{"formula": "cubic PtRhHfSc", "sg": "F-43m, No. 216", "xc": "r2SCAN", "3d orbital population per Sc atom (occupied states)": 1.8, "centroid of the occupied Sc 3d PDOS (E_F = 0) [eV]": -3.08, "5d orbital population per Hf atom (occupied states)": 2.9, "centroid of the occupied Hf 5d PDOS (E_F = 0) [eV]": -3.31, "4d orbital population per Rh atom (occupied states)": 8.4, "centroid of the occupied Rh 4d PDOS (E_F = 0) [eV]": -2.98}
{"formula": "monoclinic PaCuTlSe4", "sg": "P2_1/m, No. 11", "xc": "r2SCAN+rVV10", "average atomic basin volume of thallium from Bader analysis [Å³]": 29.5, "average atomic basin volume of copper from Bader analysis [Å³]": 13.2, "average atomic basin volume of protactinium from Bader analysis [Å³]": 19.5, "average atomic basin volume of selenium from Bader analysis [Å³]": 27.7}
{"formula": "monoclinic Rh2Sr8N", "sg": "C2/m, No. 12", "xc": "r2SCAN+rVV10", "4d orbital population per Rh atom (occupied states)": 9.1, "centroid of the occupied Rh 4d PDOS (E_F = 0) [eV]": -1.62, "2p orbital population per N atom (occupied states)": 4.8, "centroid of the occupied N 2p PDOS (E_F = 0) [eV]": -2.01}
{"formula": "monoclinic AcON", "sg": "C2/m, No. 12", "xc": "r2SCAN", "electron DOS effective mass [mₑ]": 2.8, "conduction-band effective DOS at 300 K [per cm³]": 1.2e+20, "ΔE to next CB (same spin) [eV]": 0.00, "hole effective mass [mₑ]": 1.7, "hole DOS mass m_dh [mₑ]": 1.9, "VB effective density of states at 300 K [per cm³]": 6.5e+19}
{"formula": "C16H18", "sg": "C2/c", "xc": "r2SCAN+rVV10", "E_hull [meV atom⁻¹]": 96, "cohesive energy E_c [eV/atom]": 4.94, "mass density [g/cm³]": 1.23}
{"formula": "pakhomovskyite (Co3(PO4)2·8H2O)", "xc": "r2SCAN+U+rVV10", "VBM offset between the two spin channels [eV]": 0.40, "opposite-spin conduction band edge above the CBM [eV]": 0.37}
{"formula": "tetragonal Al2Pt9Mg", "sg": "P4/mmm, No. 123", "xc": "r2SCAN", "average interband contribution to Im(ε) in the 800–2500 nm range": 30}
{"formula": "tetragonal ZnMn3", "sg": "P4/mmm, No. 123", "xc": "r2SCAN", "bulk elastic modulus [GPa]": 86}
{"formula": "monoclinic V2TiSrO8", "sg": "C2/m, No. 12", "xc": "r2SCAN", "energy separation ΔE to the next valence band [eV]": 0.11}
{"formula": "monoclinic GaZn3Cu2", "sg": "C2/m, No. 12", "xc": "r2SCAN", "average atomic basin volume of copper from Bader analysis [Å³]": 13.1, "average atomic basin volume of zinc from Bader analysis [Å³]": 13.4, "average atomic basin volume of gallium from Bader analysis [Å³]": 15.1}
{"formula": "AlTi2C MAX phase", "xc": "r2SCAN", "N_3d(E_F) of Ti in states/(eV·Ti atom)": 0.51, "N_3p(E_F) of Al in states/(eV·Al atom)": 0.12, "N_2p(E_F) of C in states/(eV·C atom)": 0.024}
{"formula": "orthorhombic HfBeCs2Te4", "sg": "Fddd, No. 70", "xc": "r2SCAN+rVV10", "E_hull [meV atom⁻¹]": 32, "cohesive energy E_c [eV/atom]": 3.77, "mass density [g/cm³]": 4.97, "formation energy per atom including spin-orbit coupling [eV/atom]": -0.999}
{"formula": "hexagonal GaZnZr4N2", "sg": "P-6m2, No. 187", "xc": "r2SCAN", "formation enthalpy [eV/atom]": -1.2}
{"formula": "monoclinic PtRh6W", "sg": "C2/m, No. 12", "xc": "r2SCAN", "CIELAB lightness": 88, "CIELAB a* (+ red, − green)": 1, "CIELAB b*": 2, "CIE 1976 a,b chroma": 2}
{"formula": "rhombohedral Pt2Sc3", "sg": "R-3, No. 148", "xc": "r2SCAN", "bare intraband plasma frequency ħω_p [eV]": 1.82, "lowest unscreened intraband plasma energy over electric-field directions [eV]": 1.76, "lowest bulk plasmon energy [eV]": 11.66, "Q_LSP (−ε′/ε″) at 633 nm": 0.29, "solar energy absorption of an opaque layer [%]": 43, "T_vis of a 10 nm film [%]": 34}
{"formula": "LaRhIn5", "sg": "P4/mmm", "xc": "r2SCAN", "5d orbital population per La atom (occupied states)": 2.5, "centroid of the occupied La 5d PDOS (E_F = 0) [eV]": -2.37, "4f orbital population per La atom (occupied states)": 0.1, "centroid of the occupied La 4f PDOS (E_F = 0) [eV]": -1.28, "4d orbital population per Rh atom (occupied states)": 8.4, "centroid of the occupied Rh 4d PDOS (E_F = 0) [eV]": -2.42}